DFT results

Q: What does HSE06 hybrid DFT give for a free-standing 2D crystal of Ti2N2ClBr?
A: The calculated minimum direct band gap is 2.572 eV.

Q: What does HSE06@PBE give for wurtzite AlAs (-2.4% strain applied along the [11-20] axis)?
A: The calculated minimum direct band gap is 2.483 eV.
Experimentally, unstrained AlAs (F-43m) has a smallest direct gap of 3.02 eV (300 K).

Q: What does GGA-PBE give for a free-standing 2D crystal of InSe?
A: The calculated minimum direct band gap is 1.845 eV.

Q: What does HSE06 hybrid DFT give for Cs2GeCl3I3 in R3m, no. 160?
A: The calculated minimum direct band gap is 1.094 eV.

Q: What does GW (G₀W₀@PBE) give for rhombohedral MoS2?
A: The calculated minimum direct band gap is 2.308 eV.

Q: What does HSE06@PBE give for LaYO3 in P-3m1, no. 164 (+1.6% (0001) biaxial strain)?
A: The calculated minimum direct band gap is 5.600 eV.

Q: What does GW (G₀W₀@PBEsol) give for Ge3Si in P-6m2, no. 187?
A: The calculated minimum direct band gap is 0.805 eV.

Q: What does GW (G₀W₀@PBE) give for cubic perovskite BaTiO3 (+2% strain applied along the [001] axis)?
A: The calculated minimum direct band gap is 3.166 eV.
In experiments on unstrained BaTiO3 (Pm-3m), the band gap is 3.41 eV (thermal gap from high-temperature equilibrium conductivity (above 600 C), conductivity minimum vs PO2).